Calculated properties

Q: What does r2SCAN give for the (11-20) C6 Nb12 Si5 Sn1 surface (P-62m)?
A: The surface energy is 1.96 J/m2.